Simulation summary

Formula & Symmetry & Method & Bulk modulus B [GPa] \\
\hline
monoclinic Sr2MgIn2 & C2/m, #12 & r2SCAN & 32 \\